Calculations on MgPtSn [P-62m] with r²SCAN yield a calculated band gap of 0.0 eV.
With Meep, on PBEsol, we obtain for MoReN [P63mc] (gap: HSE06, wavelength: 365, period: 100, width: 30, height: 150) a wire-grid extinction ratio at 365 nm of 49.7 dB and a wire-grid transmittance at 365 nm of 58 %.
Calculations on Sc2BiSb [R-3m] (spin-orbit: if heavy) with Ziman's formula (on r²SCAN's electron-phonon coupling, with PBEsol's spin-orbit correction) yield a rise of the phonon-limited resistivity with temperature at 300 K in r2SCAN, with any correction for spin-orbit coupling of 0.367 % per K.
Calculations on BeBON [R3m] (temperature: 300) with r²SCAN yield a lattice thermal conductivity in its best direction at 300 K by the Boltzmann equation in r2SCAN of 469.56 W/(m K), a mean lattice thermal conductivity with one isotope of each element at 300 K by the Boltzmann equation in r2SCAN of 463.39 W/(m K), a share of the heat-carrying phonons' scattering that is by four-phonon collisions at 300 K by the Boltzmann equation in r2SCAN of 3.6 %, a free path beyond which half of the heat is carried at 300 K by the Boltzmann equation in r2SCAN of 145.1 nm, a lattice thermal conductivity along a at 300 K by the Boltzmann equation in r2SCAN of 469.56 W/(m K) and a lattice thermal conductivity along b at 300 K by the Boltzmann equation in r2SCAN of 469.56 W/(m K).